Calculations on a substitutional F impurity at the Se site (FSe) in wurtz-stannite Cu₂MgSiSe₄ (on the 4b lattice site at 0.23, 0.84, 0.87) with HSE06 yield a (+1/-1) defect level above the top of the valence band of 1.32 eV and a (+1/-1) defect level below the bottom of the conduction band of 0.85 eV.
With DD-RSH-CAM, we obtain for a missing S atom (VS) in SrCuScS₃ [Cmcm] (Wyckoff position 8f (0, 0.37, 0.56)) (remark: further charges may be stable) a (+2/+1) defect level above the top of the valence band of 1.33 eV, a (+2/+1) defect level below the bottom of the conduction band of 1.06 eV, a (+1/0) defect level above the top of the valence band of 1.65 eV and a (+1/0) defect level below the bottom of the conduction band of 0.75 eV.
Calculations on interstitial Sc (Scᵢ) in Ba₃Sc₄O₉ [R-3m] with r²SCAN with HSE06 band edges (remark: further charges may be stable) yield a (+3/+2) defect level above the top of the valence band of 3.91 eV, a (+3/+2) defect level below the bottom of the conduction band of 1.04 eV, a (+2/-1) defect level above the top of the valence band of 4.43 eV and a (+2/-1) defect level below the bottom of the conduction band of 0.52 eV.
Calculations on a substitutional N impurity at the Se site (NSe) in ordered ZnTe₀.₁₂₅Se₀.₈₇₅ [F-43m] (at (x, y, z) = (0.5, 0.25, 0.25), Wyckoff 24g) with r²SCAN with HSE06 band edges yield a (0/-1) defect level above the top of the valence band of 0.10 eV and a (0/-1) defect level below the bottom of the conduction band of 2.02 eV.
Calculations on a missing Se atom (VSe) in Cu₂AlBSe₄ [I-4] with DD-RSH-CAM yield a (+2/0) defect level above the top of the valence band of 1.00 eV, a (+2/0) defect level below the bottom of the conduction band of 2.09 eV, a (0/-1) defect level above the top of the valence band of 1.55 eV, a (0/-1) defect level below the bottom of the conduction band of 1.54 eV, a (-1/-2) defect level above the top of the valence band of 2.30 eV and a (-1/-2) defect level below the bottom of the conduction band of 0.79 eV.
With HSE06, we obtain for a substitutional Mg impurity at the La site (MgLa) in La₂O₂Se [P-3m1] (remark: further charges may be stable) a (0/-1) defect level above the top of the valence band of 0.34 eV and a (0/-1) defect level below the bottom of the conduction band of 3.04 eV.
Calculations on interstitial Mg (Mgᵢ) in Mg₂TaN₃ [C2/m] with r²SCAN with HSE06 band edges (remark: further charges may be stable) yield a (+2/+1) defect level above the top of the valence band of 2.12 eV, a (+2/+1) defect level below the bottom of the conduction band of 0.01 eV, a (+1/0) defect level above the top of the valence band of 2.13 eV and a (+1/0) defect level below the bottom of the conduction band of 0.00 eV.
Calculations on a substitutional Tb impurity at the Li site (TbLi) in LiMg₂RuH₇ [P6₃/mmc] with HSE06 (remark: 4f levels left out) yield a (+2/+1) defect level above the top of the valence band of 3.68 eV, a (+2/+1) defect level below the bottom of the conduction band of 0.86 eV, a (+1/0) defect level above the top of the valence band of 3.94 eV and a (+1/0) defect level below the bottom of the conduction band of 0.60 eV.